DFT results

Within optB88-vdW//rev-vdW-DF2, atomic O adsorbed on Ru(0001) precovered with 1.3 dmpd per nm² (1.59 nm² cell, dmpd: 2,4-dimethylpentadienyl) (remark: the same calculation in rev-vdW-DF2 missed its lab check on clean surfaces; the clean surface's cell may differ in width) is found to have an E_ads − E_ads(clean surface), positive if weaker of 0.05 eV. Within PBEsol on HSE06 geometries, the mean line of the regular In atoms inside the InP in a stack of coherently strained In0.5Ga0.5As on InP(001) (remark: one small model of the interface; the alloy is an ordered stand-in) is found to have a 1σ site-to-site variation in initial-state ΔBE(In 3d) of 0.01 eV. the second transition state in the aqueous cleavage of the Si-N bond of Si(CH3)2(NH2)-NHSiH3 (a cluster model of SiCN) by acid hydrolysis with H3O⁺ (3 further explicit waters, etchant at 1 mol/L, associative path; at this point: H transfer) was studied in B3LYP-D4/C-PCM, where its silicon–nitrogen separation along the bond to the leaving group equals 1.813 angstrom and its imaginary frequency magnitude equals 602 cm-1. the gas-phase reaction e + B(CF3) → CF3⁺ + B + 2e was studied in r2SCAN-D4//ωB97X-D3(BJ) (remark: not checked against measurements), where its thermodynamic threshold energy at 0 K equals 12.16 eV. Within rev-vdW-DF2, the reaction Rh(PF3)* → Rh* + PF3* on Rh(111) precovered with 3.0 PF3 per nm² (slab area 1.01 × 10⁻¹⁴ cm² per cell) (remark: this method puts whole depositions too far uphill) is found to have a ΔrE for separately adsorbed species of -0.11 eV. Within r²SCAN, the 12 O atoms (those within 4 Å of the defect) at an O vacancy holding one H (charge +1; as H on metal; the missing O was bonded to 2 In and 1 Ga; nearest metals Ga at 1.9 Å, In at 2.0 Å, In at 2.4 Å, Ga at 3.3 Å and Zn at 3.4 Å) in melt-quenched amorphous InGaZnO4 (quench rate 3 K/ps) (remark: not checked against measurements; a learned potential made the glass; without the cell's charged background, about 0.2 eV higher per unit of positive charge) is found to have an average initial-state O 1s core-level binding energy shift relative to the same atoms in the defect-free structure of 0.09 eV. HiPr-amd adsorbed on Co/Si-terminated CoSi2(110) (HiPr-amd: N,N'-diisopropylacetamidine) was studied in rev-vdW-DF2, where its vibrational zero-point energy change accompanying adsorption equals 0.03 eV, its net Bader charge of the adsorbate equals -1.23 e, its adsorption-induced work function change at a coverage of one adsorbate per 1.62 nm² equals -0.96 eV and its maximum harmonic vibrational wavenumber of the adsorbate equals 3282 cm-1. the reaction 2 CoSi(s) + Si2H6(g) → 2 CoSi2(s) + 3 H2(g) was studied in rev-vdW-DF2 (remark: not checked against measurements), where its electronic energy of reaction equals -0.91 eV, its Gibbs free energy of reaction at 200 °C and 1 bar partial pressure of each gas equals -1.91 eV, its Gibbs free energy of reaction at 300 °C and 1 bar partial pressure of each gas equals -2.09 eV and its Gibbs free energy of reaction at 400 °C and 1 bar partial pressure of each gas equals -2.28 eV. Within RPBE ΔSCF on r2SCAN+rVV10 geometries, a C atom (bonded to H and 2 C; C-C 1.38 to 1.39 Å) of gaseous benzotriazole (isolated gas-phase molecule) is found to have a binding energy Eb of the carbon 1s level with respect to the vacuum level on a scale anchored to one measured peak of 290.65 eV and a XPS chemical shift of C 1s vs. C bonded to 4 H in CH4(g) of -0.19 eV. Within optB88-vdW//rev-vdW-DF2, CH3C(O)NCH2 on Cu(111) (remark: the same calculation in rev-vdW-DF2 missed its lab check on binding energies) is found to have a ΔG_ads (harmonic approximation, 200 °C, 10 Pa) of 0.11 eV, a ΔG_ads (harmonic approximation, 300 °C, 10 Pa) of 0.40 eV and a ΔG_ads (harmonic approximation, 400 °C, 10 Pa) of 0.69 eV. the aqueous half-reaction [Cu(C2H3O2)2(H2O)3] + e⁻ ⇌ [Cu(C2H3O2)2]⁻ + 3 H2O (ligand, in any protonation state: acetate) was studied in PBE0-D3(BJ)/SMD//B3LYP-D4 with 12 explicit outer waters (remark: the method's mean absolute error on like measurements is 0.19 V), where its standard reduction potential E° versus the standard hydrogen electrode equals 0.20 V. An In atom (neighbours O at 2.06, 2.10, 2.18, 2.20, 2.28 and 2.41 Å; nearest metal Ga at 2.96 Å; 4.02 Å from the defect) at an O vacancy (charge +1; the missing O was bonded to 3 Ga; nearest metals Ga at 1.7 Å, Ga at 1.9 Å, Ga at 2.2 Å, Ga at 3.4 Å and Ga at 3.5 Å) in amorphous In-Ga-O with In:Ga = 1:5 was studied in r²SCAN (remark: not checked against measurements; a learned potential made the glass; this method's Ga and In couplings were 30 to 70% too small in two measured radicals; the isotropic part lacks core polarization; this form is never the stable one in HSE06), where its ¹¹⁵In Fermi contact hyperfine coupling equals 78.0 MHz, its ¹¹⁵In A-tensor principal value (smallest by absolute value) equals 75.1 MHz, its principal value of A(¹¹⁵In) with the second-largest magnitude equals 75.3 MHz and its A_max(¹¹⁵In) (hyperfine principal value of largest magnitude) equals 83.6 MHz.